DFT results

When the (110) face of Sc3Rh2Ag [P4/mmm, tetragonal] (9.0 Å thick film) is calculated with DFT (r2SCAN), the mean NN distance is 2.719 angstrom, the z_max − z_min of the slab's atomic positions is 6.918 angstrom and the shortest interatomic distance is 2.587 angstrom. We ran DFT-PBEsol on the (10-10) face of ZrNi3Zn2 [P-3m1, trigonal] (3.6 Å thick film) and found that its work function is 3.55 eV. When a neutral In monovacancy in AuIn2Sn2Sb [R-3m, rhombohedral] (24-atom simulation cell) is calculated with DFT (r2SCAN) (remark: doubtful), the electronic DOS in a window of about ±0.4 eV centered on the Fermi energy is 0.457 states/eV per atom. When the (010) face of BaZn2Sb2 [Pnma, orthorhombic] (9.0 Å thick film) is calculated with DFT (LDA), the theoretical smallest direct gap is 0.871 eV. When AuInTe2 [I-42m] is calculated with HSEsol, the theoretical smallest direct gap is 1.814 eV and the hole effective mass (harmonic mean over directions) is 0.435 m_0. We ran DFT (r2SCAN) on Ag3Al [P-6m2, hexagonal] and found that its cell length a is 2.908 angstrom, its lattice constant c is 9.150 angstrom, its volumetric mass density is 8.688 g/cm^3, its mean NN distance is 2.793 angstrom and its shortest interatomic distance is 2.755 angstrom. When Ag3Al (Mn type (cP20), P4332) is measured, the density is 8.7 g/cm³. We ran DFT (r2SCAN) on Nb3VN5 [Cm, monoclinic] and found that its theoretical VBM–CBM gap is 0.00 eV. When Al3BP4 [Cm, monoclinic] is calculated with DFT (r2SCAN), the bulk modulus is 101 GPa. When NaLi2TeF [P4/mmm] is calculated with hybrid DFT (HSE06), the cell volume per atom is 16.9 Å³/atom. We ran hybrid DFT (HSE06) on N substituting for C (site 4 of 8) in TiSi7C8 [P3m1] (12.5% N) and found that its theoretical width of the largest electronic gap close to E_F is 0.572 eV and its theoretical energy gap between occupied and unoccupied states is 0.000 eV. We ran DFT-PBEsol on a neutral Sr vacancy in Sr3LaFe4O12 [Im-3m] (40-atom cell, from the pure elements) (remark: doubtful) and found that its formation enthalpy is 7.37 eV. When a two-dimensional (2D) nanosheet of PdZrWSe6 is calculated with DFT (LDA), the electronic DOS in a window of about ±0.4 eV centered on the Fermi energy is 0.290 states/eV per atom. When the (11-20) face of MnPbTeO6 [P312, trigonal] (10.2 Å thick film) is calculated with DFT (r2SCAN) (remark: not the ground state), the maximum local spin moment is 2.603 μ_B. We ran DFT-PBEsol on a neutral Ni monovacancy in HfZr2Ni4Bi4 [Fmm2, orthorhombic] (pure-element reservoirs, 33-atom supercell) and found that its formation enthalpy is 1.14 eV. We ran hybrid DFT (HSE06) on the (001) face of Y2FeC2 [C2/m, monoclinic] (22.5 Å thick film) and found that its theoretical VBM–CBM gap is 0.00 eV. When O-site C (4-fold site) in high-pressure clinoenstatite (magnesium metasilicate) (C doping level: 8.33%) is calculated with hybrid DFT (HSE06), the theoretical width of the largest electronic gap close to E_F is 3.214 eV, the theoretical energy gap between occupied and unoccupied states is 3.214 eV, the total spin magnetic moment of the cell is 2 μ_B and the maximum local spin moment is 0.969 μ_B. Experimentally, undoped MgSiO3 (enstatite, Pbca) has a band gap of 8.8 eV (300 K, normal-incidence specular reflectance).